| compound | symmetry | system | method | result |
|---|---|---|---|---|
| CaBi₂S₂O₂ | Cm | - | SevenNet-0 (machine-learned potential) | formation energy -1.20 eV atom⁻¹ |
| MgAg₂Zn | P4/mmm | - | r2SCAN | N(E) within ~0.2 eV of EF 0.249 states/eV per atom; free-carrier plasma energy averaged over all directions 8.687 eV; intraband plasma energy for polarisation parallel to the basal plane 8.716 eV; bare c-axis plasma frequency ωp,c 8.629 eV; directionally averaged resistivity–mean free path product 9.266 10⁻¹⁶ Ω m²; in-plane ρλ product 9.121 10⁻¹⁶ Ω m² |
| Ba₂SrCa | F4̄3m | - | PBEsol | volume 51.3 Å³ per atom |
| CdZn3Te4 | P-4m2 | +1.6% biaxial strain in the (001) plane, other dimensions held | PBEsol+U | ΔE vs. the undeformed cell 4.185 meV atom⁻¹; ⟨σ∥⟩ (tension positive) 1.541 GPa |